When Zr$_3$Ti$_3$Ge$_2$As (P$\bar{6}$2m, no. 189) is calculated with PBEsol, the V/N is 17.5 Å^3/atom.
We ran LDA on CsLiTeCl$_6$ (P312, no. 149) (at 4 GPa) and found that its V/N is 24.9 Å^3/atom.
We ran HSE06 on Co$_2$CuAl (I4/mmm, no. 139) (remark: doubtful: the cell isn't fully relaxed) and found that its magnetic moment per atom is 0.97 μ_B/atom.
When CuAgCdSnS$_2$Se$_2$ (P1, no. 1) is calculated with HISS, the computed energy gap is 1.46 eV.
We ran PET-MAD-S 1.6 (machine-learned potential) on Pb$_3$Sn$_2$Se$_5$ (Immm, no. 71) and found that its V/N is 28.8 Å^3/atom.
We ran PET-OMat-S (machine-learned potential) on Cd$_3$Zn$_4$Te$_7$ (R3m, no. 160) and found that its heat of formation is -0.45 eV per atom.
When Ag2TiInO4 (C2/m) is calculated with PBEsol (remark: not the ground state), the heat of formation is -1.46 eV per atom.
We ran BEEF-vdW on SrMgPtGe$_2$ (I$\bar{4}$m2, no. 119) and found that its wavenumber of the lowest-lying optical phonon at the Brillouin zone centre (negative if imaginary) is 66.99 1/cm.
When NaYSeTe (I2$_1$2$_1$2$_1$, no. 24) (-1.6% biaxial strain in the (001) plane) is calculated with PET-MAD-S 1.6 (machine-learned potential), the energy difference ΔE with respect to the unstrained lattice is 2.911 meV atom⁻¹ and the half-trace of the in-plane stress tensor (compression negative) is -0.737 GPa.
When ordered GaP$_{0.2}$As$_{0.6}$Sb$_{0.2}$ (R3m, no. 160) is calculated with r²SCAN (remark: doubtful: the gap is so narrow that the bands may be crossed or inverted), the computed E$_g$ (direct) is 0.107 eV.
When Hg$_3$SSe$_2$ (P3m1, no. 156) (at 4 GPa) is calculated with Stillinger-Weber (force field), the V/N is 25.4 Å^3/atom.
We ran rVV10 on ordered Zr$_{0.5}$Ti$_{0.5}$SeTe (P3m1, no. 156) and found that its V/N is 27.1 Å^3/atom.
When NiCu2Sn2 (P-6m2) is calculated with PBEsol (remark: without LO-TO splitting), the highest-frequency Γ mode without LO–TO splitting is 247 1/cm.
When CaPdGaGe (R3m, no. 160) is calculated with PBEsol, the directionally averaged resistivity–mean free path product is 13.64 10⁻¹⁶ Ω m², the in-plane ρ$_0$ × λ (⊥ c) is 12.13 10⁻¹⁶ Ω m², the ρλ product along [001] is 18.18 10⁻¹⁶ Ω m², the Poisson's ratio from the Hill-averaged bulk and shear moduli is 0.329, the v$_L$ (polycrystal) is 4.258 km s⁻¹ and the transverse sound velocity v$_t$ of the polycrystalline aggregate is 2.151 km s⁻¹.
We ran rev-vdW-DF2 on Pd2AuZn6 (P-62m) and found that its DOS near E$_F$ (about ±0.2 eV) is 0.311 states/eV per atom.
When V$_6$RhSi (Pm$\bar{3}$, no. 200) is calculated with HSE06, the computed energy gap is 0.00 eV.